According to r²SCAN+rVV10, the etch step (*O)3Si(OH) + HF(g) + NH3(g) → (*O)2SiF(OH) + *OH + NH3(g) (HF breaking the Si-O back bond, with NH3 as the proton's relay) on SiO₂ (amorphous, free surface OH: 1.4 nm⁻²) (at the Si that starts bonded to O at 1.62, O at 1.63, O at 1.65 and O at 1.66 Å, whose 1.66 Å bond breaks, 1.45 nm² cell) (remark: this method missed its lab check on barriers; a higher saddle may lie on the way; one patch of a glass that a learned potential made; one site of one small amorphous model; the saddle covers only a later part of the step; the saddle may be that of another motion; the surface is metastable, as it has a lower form) has a reaction barrier relative to the initial structure of the pathway of 0.22 eV and a ΔE‡ measured from the separated reactants of -1.64 eV.

At the RPBE//r²SCAN+rVV10 level, the etch step Cl2(g) → Cl (on a further Ge) + Cl (on the site's own Ge and its neighbour Ge), with the surface's Ge-Ge and Ge-Ge (the named bond) parted (the first reaction of Cl2 near the Ge-Ge chain bond of (*Ge)(*GeH)2GeCl) on hydrogen-terminated germanium (110) with one Ge-H bond per top-layer atom (1.36 nm² cell) (remark: r2SCAN+rVV10 missed its lab check on barriers; another bond may react more easily) shows an intrinsic activation barrier (referenced to the adsorbed reactants) of 0.68 eV, a ΔE‡ measured from the separated reactants of 0.77 eV, a reverse barrier of 0.91 eV and an overall barrier height (largest energy of any state relative to any preceding state) of 0.77 eV.

According to r²SCAN+rVV10, the reaction Ge2H5* + H* → GeH2* + GeH4(g) (elimination from an adsorbed fragment; the group's GeH3 leaves with the other site's H, and its Ge atom bonds to that site) at two bonded surface atoms (Si-Ge2H5 and Si-H) on otherwise H-covered Si(110) (1.25 nm² cell) (remark: not checked against measurements; a higher saddle may lie on the way; the saddle covers only part of the step) has an activation energy of 2.75 eV and an E_a,rev (from adsorbed products) of 1.03 eV.

According to r²SCAN+rVV10, the reaction N-H* + SiH3Cl → N-SiH3* + HCl (first ligand exchange) on NH₂/NH-terminated β-Si₃N₄(0001) (6.0 and 6.0 nm⁻², respectively) (1.50 nm² cell) (remark: this method missed its lab check on barriers) has an activation energy barrier relative to an intermediate state of 0.52 eV, an E(TS) − E(separated reactants) of 0.00 eV, an E_a,rev from an intermediate of 0.44 eV and an overall barrier height including desorption, max(E_j − E_i) over all states i and later states j of 0.71 eV.